First-principles data

Task: estimate the r2SCAN on HSE06 geometries result for a tantalum interstitial defect (Taᵢ) in alpha-Al₂O₃ [R3̄c, No. 167] (charge 0, spin 1/2, about C1 symmetry, nucleus: O with 3 Al at 1.83 to 1.93 Å and 1 Ta at 2.16 Å, 2.16 Å from the atom with the most spin) (remark: in a test radical the isotropic part was over 25% off the all-electron value).
Answer: ¹⁷O isotropic hyperfine coupling constant -7.05 MHz and uniaxial hyperfine constant b of the oxygen-17 nucleus (A∥ = a + 2b) -4.45 MHz

Q: What does r2SCAN molecular dynamics give for the recoil ejection of HfCl3 from the surface of bare a-HfO₂ modified by 2:1 Cl-for-O replacement (7.5/nm²) (single-trajectory MD, 4.456 eV recoil of the whole HfCl₃ group along the outward surface normal, 3 Hf-Cl bonds to the surface, Hf 1.39 Å below the highest atom, 1.19 nm² cell, 0 K, departing fragment including ligands taken along by the kicked atoms and excluding any that broke off) (remark: a learned potential made the glass)?
A: The perpendicular kinetic energy of the ejecting fragment, t = 32.04 fs is 4.04 eV, the perpendicular kinetic energy of the ejecting fragment, t = 62.04 fs is 3.45 eV, the perpendicular kinetic energy of the ejecting fragment, t = 95.04 fs is 2.95 eV, the perpendicular kinetic energy of the ejecting fragment, t = 134.04 fs is 2.43 eV, the perpendicular kinetic energy of the ejecting fragment, t = 173.04 fs is 2.06 eV and the perpendicular kinetic energy of the ejecting fragment, t = 218.04 fs is 1.68 eV.